Crystal & System & Functional & Remark & Result \\
\hline
aqueous conversion of [Zn(C10H13N2O8)]⁻ (distorted octahedral, singlet, ligand bound by 2 amine N and 4 carboxyl O, protonated at carboxyl O) to [Zn(C10H13N2O8)(H2O)]⁻ (octahedral, singlet, ligand bound by 2 amine N and 3 carboxyl O, protonated at carboxyl O) & balanced by liquid water; ligand, in any protonation state: ethylenediaminetetraacetate & LC-ωPBE-D3(BJ)/SMD//B3LYP-D4 with no outer waters & not checked against measurements & ΔG°(25 °C) 20.2 kJ mol⁻¹ \\
bare RuAl(110) & ordered monolayer of the sulfonic acid C18H38O3S (R-SO3H → RSO3* + ½ H2, R = octadecyl), 3.19 molecules per nm², 2 per cell & optB88-vdW on rev-vdW-DF2 geometries & not checked against measurements; r2SCAN+rVV10's magnetism here may be an artefact; noisy by about 0.05 eV & WF of the uncoated surface 4.92 eV \\